Computed values

bismoclite (BiOCl) in P4/nmm
functional: DFT (PBE)
D_calc: 6.92 g/cm³
formation energy ΔE_cp relative to the most competing phases: -94 meV/atom
atomisation energy per atom: 3.62 eV/atom
measured: density 7.72 g/cm³ (288 K)

tetragonal YCo4B4 in P42/nmc
functional: r2SCAN meta-GGA
largest atomic magnetic moment: 0.68 μ_B
magnitude of the spin polarisation P at the Fermi energy: 51 %